Simulation summary

[r²SCAN] amorphous oxide with a metal composition of In:Ga:Zn = 1:4:1, O atom (bonded to 2 In and 1 Ga at 1.85 to 2.17 Å), pristine structure from quench run 6 (remark: such values missed their lab check; a learned potential made the glass): quadrupole coupling C_Q of ¹⁷O = 5.07 MHz, field-gradient asymmetry η = 0.53
[HSE06 on r2SCAN geometries] indium gallium oxide (amorphous, 1 In per 2 Ga), O atom (bonded to 1 In and 2 Ga at 1.81 to 2.21 Å), pristine structure from quench run 3 (remark: such values missed their lab check; a learned potential made the glass): quadrupole coupling C_Q of ¹⁷O = -4.87 MHz
[LAK on r2SCAN geometries] amorphous In-Ga-Zn oxide (In:Ga:Zn = 3:2:1), O atom (bonded to 1 In and 2 Ga; 2.12 Å from the defect) at an O vacancy (charge 0; the missing O was bonded to 1 In, 1 Ga and 2 Zn; nearest metals Ga at 1.7 Å, Zn at 2.0 Å, In at 2.4 Å, Zn at 2.5 Å and Ga at 3.2 Å) (remark: such values missed their lab check; a learned potential made the glass; the sign means little, as η is near 1): quadrupole coupling C_Q of ¹⁷O = -5.00 MHz
[r²SCAN] amorphous Ga-Zn oxide (Ga:Zn = 2:1), O atom (bonded to 2 Ga and 1 Zn at 1.85 to 1.99 Å), defect-free, quenched sample 8 (remark: such values missed their lab check; a learned potential made the glass; the sign means little, as η is near 1): quadrupole coupling C_Q of ¹⁷O = -5.81 MHz, field-gradient asymmetry η = 0.98
[LAK on r2SCAN geometries] gallium zinc oxide (amorphous, 1 Ga per 1 Zn), O atom (bonded to 1 Ga and 2 Zn; 3.08 Å from the defect) at an O vacancy (charge 0; the missing O was bonded to 1 Ga and 3 Zn; nearest metals Zn at 1.6 Å, Ga at 1.6 Å, Zn at 1.8 Å, Ga at 3.0 Å and Zn at 3.0 Å) (remark: such values missed their lab check; a learned potential made the glass): quadrupole coupling C_Q of ¹⁷O = -5.63 MHz